## Zr<sub>10</sub>Ge<sub>7</sub> (space group P-31m, #162)
r2SCAN meta-GGA results
interband ε<sub>2</sub> at 0.5 eV: 70
interband ε<sub>2</sub> at 0.75 eV: 28
interband ε<sub>2</sub> at 1 eV: 24
interband ε<sub>2</sub> at 1.25 eV: 22
interband ε<sub>2</sub> at 1.5 eV: 19
interband ε<sub>2</sub> at 2 eV: 17